First-principles data

reaction SiH3Cl* → SiH3* + Cl* on Si-terminated tetragonal MoSi2(112) precovered with 3.6 (Cp) per nm², surface cell area 1.65 nm²; optB88-vdW//rev-vdW-DF2 (remark: the same calculation in rev-vdW-DF2 missed its lab check on clean surfaces' barriers; the layer rearranges into a higher form than its reference, and a lower one may exist; the barrier may be too high, as the path starts above the reactants' lowest state; the search may have missed a lower arrangement of the layer); reverse activation barrier from the separately adsorbed products: 1.52 eV
loss of one H atom from adsorbed CH3CH2I to the Ir(111) surface, leaving CH2CH2I* and H*, at a CO precoverage of 7.8 per nm², surface cell area 1.03 nm²; RPBE//rev-vdW-DF2 (remark: the layer rearranges into a higher form than its reference, and a lower one may exist; the barrier may be too high, as the path starts above the reactants' lowest state); reverse activation barrier from the separately adsorbed products: 1.00 eV
formation of Al(CH3)2* and H* from AlH(CH3)2* on the Al/Ni-terminated NiAl(110) slab at an initial coverage of 22.4 Ni* per nm², surface cell area 0.94 nm²; r2SCAN+rVV10//rev-vdW-DF2 (remark: the same calculation in rev-vdW-DF2 missed its lab check on clean surfaces' barriers; may include the slab's own magnetism; an adsorbed state may be short-lived); reverse activation barrier from the separately adsorbed products: 0.32 eV
reaction H2* + I* → HI* + H* on Al-terminated Al3Ti(110) precovered with 6.4 I per nm², surface cell area 1.4 nm²; RPBE//rev-vdW-DF2 (remark: the layer has a lower arrangement that the search missed; the surface itself rearranges; a reactant or product has no intact minimum); reverse activation barrier from the separately adsorbed products: 1.23 eV
the reaction NH2* → NH* + H* on Ru(10-15) precovered with 8.9 NH per nm², 1.35 nm² cell; rev-vdW-DF2 (remark: this method missed its lab check on clean surfaces' barriers; the layer rearranges into a higher form than its reference, and a lower one may exist); reverse activation barrier from the separately adsorbed products: 1.17 eV
transfer of one hydrogen atom from Si2H6* to the surface, leaving SiH3SiH2*, on CoSi(100) (Co/Si-terminated, 3.4 preadsorbed CH2CHCH2/nm²), surface cell area 1.17 nm²; RPBE//rev-vdW-DF2 (remark: the layer rearranges into a higher form than its reference, and a lower one may exist); reverse activation barrier from the separately adsorbed products: 0.02 eV; energy of the transition state relative to the gas-phase reactant: 0.18 eV; energy of the transition state less that on the clean surface, both relative to the gas: 1.28 eV
reaction H2O* + O* → 2 OH* on Si-terminated Mo3Si(110) precovered with 11.8 O per nm², surface cell area 1.35 nm²; RPBE//rev-vdW-DF2 (remark: the surface itself rearranges; the layer has a lower arrangement that the search missed; the layer rearranges into a higher form than its reference, and a lower one may exist; the top lies below the separated reactants or products); reverse activation barrier from the separately adsorbed products: 1.25 eV
CH3CH2I* → CH2CH2I* + H* on Mo(110) already carrying 10.7 × 10¹⁴ O adatoms/cm², surface cell area 1.12 nm²; r2SCAN+rVV10//rev-vdW-DF2 (remark: the same calculation in rev-vdW-DF2 missed its lab check on clean surfaces' barriers; the layer rearranges into a higher form than its reference, and a lower one may exist; the layer rearranges into a lower form than its reference; the layer has a lower arrangement that the search missed; the barrier may be too high, as the path starts above the reactants' lowest state; further bonds break past the saddle); reverse activation barrier from the separately adsorbed products: 0.93 eV
elementary step *SiH3Cl → *SiH3 + *Cl on Si-terminated C54-TiSi2(111) in the presence of 3.7 preadsorbed N(CH3)2 per nm², surface cell area 1.36 nm²; optB88-vdW//rev-vdW-DF2 (remark: the same calculation in rev-vdW-DF2 missed its lab check on clean surfaces' barriers; the layer rearranges into a higher form than its reference, and a lower one may exist); reverse activation barrier from the separately adsorbed products: 1.00 eV; energy of the transition state relative to the gas-phase reactant: 0.45 eV; energy of the transition state less that on the clean surface, both relative to the gas: 0.43 eV
the reaction N2O* → NO* + N* on Rh(111) precovered with 3.0 CH2CHCH2 per nm², 1.01 nm² cell; RPBE//rev-vdW-DF2; reverse activation barrier from the separately adsorbed products: 1.93 eV; energy of the transition state relative to the gas-phase reactant: 0.80 eV; energy of the transition state less that on the clean surface, both relative to the gas: 0.21 eV
transfer of one chlorine atom from NiCl2* to the surface, leaving NiCl*, on Ni/Si-terminated NiSi(111) at an initial coverage of 7.8 Ni* per nm², surface cell area 1.16 nm²; rev-vdW-DF2 (remark: this method missed its lab check on clean surfaces' barriers; the barrier may be too high, as the path starts above the reactants' lowest state; the saddle has no imaginary mode on a rigid slab); reverse activation barrier from the separately adsorbed products: 0.49 eV; energy of the transition state relative to the gas-phase reactant: -4.21 eV
the reaction Si2H6* → 2 SiH3* on Si-terminated PtSi(011) (axes b < a < c) precovered with 5.1 F per nm², 1.58 nm² cell; rev-vdW-DF2 (remark: this method missed its lab check on clean surfaces' barriers; only an estimate, as no saddle converged); reverse activation barrier from the separately adsorbed products: 2.45 eV; energy of the transition state relative to the gas-phase reactant: 1.56 eV; energy of the transition state less that on the clean surface, both relative to the gas: 1.36 eV
splitting of Si3H8* into SiH3SiHSiH3* and H* on Si-terminated RhSi(011) in the MnP structure type, indexed with b < a < c, precovered by 12.6 Si per square nanometre, surface cell area 1.58 nm²; RPBE//rev-vdW-DF2 (remark: the search may have missed a lower arrangement of the layer); reverse activation barrier from the separately adsorbed products: 1.20 eV; energy of the transition state relative to the gas-phase reactant: 0.64 eV
reaction CoCl2* + Si* → CoCl* + SiCl* on Si-terminated CoSi2(111) precovered with 16.1 Si per nm², surface cell area 1.12 nm²; RPBE//rev-vdW-DF2 (remark: the barrier may be too low, as DFT didn't follow the whole path; DFT didn't follow the whole path); reverse activation barrier from the separately adsorbed products: 0.44 eV
Si2H6 decomposition (Si2H6* → 2 SiH3*) on Si-terminated NbSi2(10-12) predosed with 7.8 CH3O per nm², surface cell area 1.53 nm²; rev-vdW-DF2 (remark: this method missed its lab check on clean surfaces' barriers; the surface itself rearranges; the layer rearranges into a higher form than its reference, and a lower one may exist; the barrier may be too low, as DFT didn't follow the whole path); reverse activation barrier from the separately adsorbed products: 2.67 eV